Compound  Symmetry  Functional  Real part of the relative permittivity at 633 nm  Imaginary part of the dielectric function at 633 nm
La3YIn12  P4/mmm  r2SCAN  -19  24
rhombohedral In₂TaNb₂S₆  R32, #155  r2SCAN+rVV10  8.2  9.7
orthorhombic Ca₂Pd₂As  Immm, #71  r2SCAN  6.5  21
tetragonal LaAgAl₆  P4/mmm, #123  r2SCAN  3.8  25
rhombohedral Mg₂Pd₄InSn  R3̄m, #166  r2SCAN  -6.9  2.8
rhombohedral La₃Y₃MgS₈  R3̄m, #166  r2SCAN  0.30  1.9
Hf4InGeC2  P-6m2  r2SCAN  -0.72  16
tetragonal Ti₂WRh₉  P4/mmm, #123  r2SCAN  5.0  47
orthorhombic La₂RhSi₃  Fmmm, #69  r2SCAN  6.9  19
Th2CP  R-3m  r2SCAN  6.2  9.0
tetragonal ordered SrRh₂Sn₀.₅Ge₁.₅  P4̄m2, #115  r2SCAN  -6.4  12
monoclinic Pt₈Zn₂Si  C2/m, #12  r2SCAN  -6.5  22